Computed values

ωB97X-D3(BJ) gives the gas-phase addition Mo((CH3)3CN)2Cl2 + H2O → Mo((CH3)3CNH)((CH3)3CN)(OH)Cl2 a Hirshfeld atomic charge on molybdenum in reactant 1 of 0.70 e, a R_H–O (reacting bond in reactant 2) of 0.96 Å and a MBO of the reacting H–O bond in reactant 2 of 1.00.